cubic Pt7Bi (space group Fm-3m, cubic) by DFT-r2SCAN → mean Pt Bader volume 16.5 Å^3, mean Bi Bader volume 15.3 Å^3